Computed values

DFT-HSE06 predicts that a MgRhZn(001) slab (space group I4/mmm) (13.6 Å thick layer) has a work function of 3.76 eV.
DFT-r2SCAN gives a Ta3TiC4(100) slab (space group I4/mmm) (8.8 Å thick layer) a work function of 3.49 eV.
r²SCAN+SOC predicts that the (11-20) surface of Sr2LaRh (space group R3m) (4.1 Å film) (remark: doubtful: the cells may differ in a second way, such as a distortion that only some of them made, so their differences needn't come from the stated change) has a work function of 2.41 eV.
DFT-r2SCAN predicts that a 2D form of Ta3WSe8 (space group Cm) (layer count 1) has a work function of 5.45 eV.
BEEF-vdW predicts that a (010) film of PbO2 (about 15 Å thick, with Se for the outermost O) has a work function of 5.54 eV.
DFT-PBEsol predicts that a Pd3AgCu2(10-10) slab (space group P-3m1) (9.4 Å thick layer) (remark: doubtful) has a work function of 4.91 eV.
DFT-r2SCAN gives a SrCaNb2O6(100) slab (space group I-42m) (11.2 Å thick layer) a work function of 2.51 eV.
DFT-PBEsol predicts that a Hf3TiP4(11-20) slab (space group P3m1) (9.0 Å thick layer) has a work function of 4.07 eV.
optB88-vdW predicts that a 2D form of SnGeIn4Te8 (space group C2/m) (layer count 1) has a work function of 5.20 eV.
DFT-PBEsol gives a (110)-oriented slab of NbRhAl2 (thickness: approx. 8 Å, indexing: ordered cell) a work function of 4.42 eV.
vdW-DF gives a (10-10)-oriented slab of Zr8NO2 (thickness: approx. 12 Å, indexing: ordered cell) a work function of 2.62 eV.
DFT-PBEsol predicts that a (001)-oriented slab of Ta4NbC5 (ca. 9 Å thick, outermost tantalum exchanged for vanadium) has a work function of 4.17 eV.
HSEsol+SOC predicts that a Ti4IrRh(101) slab (space group P4/mmm) (5.8 Å thick layer) has a work function of 3.32 eV.
DFT-PBEsol gives a VMo2CrN4(11-20) slab (space group P-6m2) (6.9 Å thick layer) a work function of 4.17 eV.
DFT-PBEsol predicts that a CaPtGe(100) slab (space group Imm2) (6.5 Å thick layer) has a work function of 3.75 eV.
DFT (LDA) predicts that an Y4PdZn2Al(10-10) slab (space group R-3m) (5.7 Å thick layer) has a work function of 2.77 eV.